Simulation summary

r2SCAN predicts that MnHfAs2 (No. 164) has an electronic DOS in a window of about ±0.4 eV centered on the Fermi energy of 0.320 states/eV per atom, a spin polarisation in the vicinity of the Fermi level of 1.70 %, a G_H of 60.25 GPa, a Hill-averaged Young's modulus of 146.9 GPa, an elastic stiffness coefficient c11 of 159.5 GPa and an elastic stiffness coefficient c12 of 50.66 GPa.
r2SCAN gives the Mg4ZnGa(110) surface (No. 123) (film thickness 11.5 Å) an average nearest-neighbour interatomic distance of 2.842 angstrom, a film thickness measured between the outermost atomic centers of 9.292 angstrom and a minimum nearest-neighbour distance of 2.788 angstrom.
vdW-DF2 predicts that substitutional Ca on the Ba site in BaZnGa (No. 194) (sublattice concentration 1/8) (remark: doubtful: it includes the strain energy of another functional's geometry) has a ΔE_sub of 0.2 eV.
MS-B86bl predicts that a neutral Ir vacancy in Sc4IrZn3 (No. 123) (32-atom cell, μ_i = μ_i(pure element)) (remark: doubtful: it includes the strain energy of another functional's geometry) has an energy of formation of 2.7 eV.